Relaxed structures from a DFT study of these cases:
- bulk polar (Pca21) Hf0.5Zr0.5O2; ordered alloy, stress-free
- bulk fluorite-type CoSi2; stress-free
- a shorted capacitor of polar (Pca21) Hf0.5Zr0.5O2 (001) between Si-ended CoSi2(001) electrodes; 8 cation planes thick, ordered alloy, fluorite-type CoSi2 strained to fit the film, abrupt single-domain model

They can include metastable forms, forms that only their symmetry keeps from distorting, and reference structures, such as a clean host or a free molecule. Many lattices were held, and may come from another functional. Learned potentials proposed many of the starting structures, and made any amorphous part.

A periodic stack of film and electrode (6 Co, 1 H, 8 Hf, 32 O, 16 Si and 8 Zr atoms), relaxed in r2SCAN+rVV10 with its third lattice vector free:
71
Lattice="0.0015 5.0351 0 -5.2453 0 0 0.1811 2.4812 31.1919" pbc="T T T"
O -1.865 0.928 0.671
O -4.495 1.6 0.686
O -1.19 3.587 1.242
O -3.836 3.98 1.241
Hf -5.045 2.612 2.49
Zr -2.427 4.973 2.492
O -0.665 0.929 3.227
O -3.297 1.635 3.208
O -1.365 3.598 3.764
O -4.009 3.981 3.767
Zr -2.762 2.612 5.03
Hf -0.14 4.951 5.025
O -1.897 0.9 5.733
O -4.526 1.605 5.761
O -1.184 3.588 6.301
O -3.828 3.977 6.299
Hf -5.05 2.621 7.558
Zr -2.43 4.966 7.562
O -0.668 0.933 8.292
O -3.295 1.64 8.265
O -1.364 3.598 8.833
O -4.008 3.988 8.834
Zr -2.762 2.609 10.094
Hf -0.143 4.957 10.089
O -1.904 0.897 10.794
O -4.531 1.614 10.818
O -1.187 3.589 11.369
O -3.83 3.98 11.366
Hf -5.047 2.628 12.621
Zr -2.427 4.96 12.627
O -3.284 1.649 13.314
O -0.653 5.958 13.332
O -1.356 3.592 13.907
O -4 3.994 13.904
Hf -0.15 4.975 15.14
Zr -2.777 2.594 15.152
O -4.543 1.637 15.848
O -1.898 5.929 15.829
O -1.216 3.574 16.464
O -3.861 4.012 16.461
Hf -5.008 2.711 17.688
Zr -2.341 4.883 17.713
O -0.965 6.257 18.379
O -3.58 6.421 18.388
H -3.683 3.781 18.712
Si -0.962 3.802 20.028
Si -3.597 6.355 20.123
Si -0.919 6.389 20.111
Si -3.524 3.888 20.292
Co -2.279 2.516 21.372
Co -4.938 5.107 21.36
Si -0.981 3.811 22.823
Si -3.61 3.813 22.868
Si -3.607 6.33 22.86
Si -0.984 6.327 22.872
Co -4.921 2.573 24.219
Co -2.294 5.051 24.219
Si -3.6 3.817 25.642
Si -0.98 3.806 25.639
Si -3.61 6.333 25.578
Si -0.986 6.326 25.583
Co -2.3 2.512 27.043
Co -4.917 5.109 27.043
Si -1.089 6.228 28.283
Si -3.743 6.468 28.288
Si -0.818 3.684 28.392
Si -3.451 3.937 28.375
O -1.203 6.2 29.958
O -3.824 6.437 29.964
Zr -2.579 5.105 31.143
Hf 0.045 7.415 31.185

A periodic stack of film and electrode (6 Co, 1 H, 8 Hf, 32 O, 16 Si and 8 Zr atoms), relaxed in r2SCAN+rVV10 with its third lattice vector free:
71
Lattice="0.0015 5.0351 0 -5.2453 0 0 -0.0234 2.3478 31.0729" pbc="T T T"
Hf -0.134 4.896 0.039
O -4.49 1.596 0.643
O -1.876 0.911 0.657
O -1.202 3.553 1.229
O -3.846 3.959 1.239
Hf -5.042 2.583 2.494
Zr -2.426 4.952 2.5
O -0.65 0.882 3.188
O -3.294 1.616 3.186
O -1.354 3.558 3.752
O -4.001 3.958 3.758
Zr -2.763 2.586 5.036
Hf -0.139 4.918 5.028
O -1.906 0.858 5.693
O -4.535 1.59 5.727
O -1.192 3.552 6.29
O -3.838 3.957 6.289
Hf -5.049 2.595 7.558
Zr -2.428 4.936 7.563
O -3.283 1.626 8.224
O -0.657 0.889 8.25
O -1.354 3.561 8.819
O -3.999 3.967 8.821
Zr -2.765 2.584 10.092
Hf -0.145 4.927 10.084
O -1.916 0.854 10.745
O -4.544 1.605 10.767
O -1.198 3.553 11.352
O -3.842 3.965 11.35
Hf -5.045 2.605 12.61
Zr -2.424 4.93 12.62
O -3.265 1.644 13.247
O -0.634 5.91 13.273
O -1.338 3.552 13.884
O -3.986 3.976 13.885
Zr -2.768 2.561 15.127
Hf -0.151 4.95 15.122
O -1.921 5.875 15.736
O -4.548 1.626 15.776
O -1.216 3.544 16.449
O -3.863 3.982 16.448
Hf -4.984 2.71 17.672
Zr -2.365 4.82 17.699
O -0.976 6.233 18.293
O -3.61 6.36 18.299
Si -1.021 3.748 19.955
Si -3.676 3.757 19.962
Si -3.621 6.259 20.027
Si -1.026 6.264 20.021
Co -2.34 2.482 21.27
Co -4.966 5.049 21.278
Si -3.649 3.767 22.691
Si -1.031 3.766 22.688
Si -3.652 6.287 22.727
Si -1.029 6.286 22.737
Co -4.954 2.528 24.082
Co -2.348 5.009 24.086
Si -1.027 3.759 25.43
Si -3.656 6.292 25.428
Si -1.035 6.28 25.426
Si -3.64 3.775 25.491
Co -2.334 2.469 26.906
Co -4.979 5.059 26.896
Si -0.658 3.455 28.078
Si -1.241 6.076 28.107
Si -3.441 3.965 28.171
Si -3.979 6.617 28.16
H -0.847 3.616 29.595
O -1.349 6.064 29.784
O -3.976 6.408 29.834
Zr -2.788 4.978 30.997
